DFT results

the Σ3 (112)[1-10] symmetric tilt CSL boundary in CsCl-type RhAl with Al substituted by Sn (most energetically favourable site, 1 impurity atom per 0.87 nm²) was studied in r2SCAN, where its closest Sn-Rh separation at the solute atom equals 2.64 angstrom, its closest Sn-Al separation at the solute atom equals 3.08 angstrom, its Sn solute charge from Bader analysis equals 0.66 e and its volume of the Voronoi polyhedron around the Sn solute equals 15.0 Å3.